Calculated properties

At the r2SCAN level, Al₂Ir₂Mg (P4/mbm) shows a ħω_p of 5.19 eV, a √⟨v_F²⟩ of 7.97 ×10⁵ m/s, a bulk resistivity × electron mean free path of 15.2 ×10⁻¹⁶ Ω m², a smallest intraband plasma frequency of 4.72 eV, a plasma frequency along the direction where it is highest of 5.41 eV and a resistivity × MFP along the best axis of 15.1 ×10⁻¹⁶ Ω m².
At the r2SCAN level, Ag₁₄GaSn (Amm2) shows a ħω_p of 6.58 eV, a √⟨v_F²⟩ of 10.0 ×10⁵ m/s, a bulk resistivity × electron mean free path of 12.3 ×10⁻¹⁶ Ω m², a smallest intraband plasma frequency of 6.05 eV, a plasma frequency along the direction where it is highest of 6.88 eV and a resistivity × MFP along the best axis of 10.8 ×10⁻¹⁶ Ω m².